Calculated properties

1. Mo1 Ti1 (Pm-3m): DFT (LDA) volume 15 Å³/atom
2. Ag1 In1 Ir1 Zr1 (F-43m): DFT-PBEsol volume 18 Å³/atom
3. C1 Mo2 N3 Nb2 (Pm): DFT (r2SCAN) volume 11 Å³/atom
4. As1 B5 N3 P1 (Imm2), +1.5% biaxial strain in the (100) plane: mBEEF volume 8 Å³/atom